Simulation summary

With r²SCAN ΔSCF on r²SCAN+rVV10 geometries, we obtain for a surface O atom (bonded to 2 Si, and to Hf of the adsorbate; 0.8 Å below the adsorbate-free surface's top heavy atom) beside intact adsorbed Hf(OMe)4 on dehydrated amorphous SiO2 with strained, exposed Si sites and 1.4 free OH/nm² (0.69 nm⁻² coverage) (remark: its lab check passed, but had no case like this; one small patch, and a learned potential made the glass; the surface is metastable, as it has a lower form; at best metastable, as a reacted form is lower) a core-level O 1s binding energy (from the vacuum level of the adsorbate-free surface, calibrated to one measured line) of 537.62 eV, a core-level O 1s binding-energy shift (relative to the substrate's own line) of -0.55 eV, an initial-state part of the O 1s shift (relative to the substrate's own line) of 0.04 eV and a final-state (screening) part of the O 1s shift (relative to the substrate's own line) of -0.59 eV.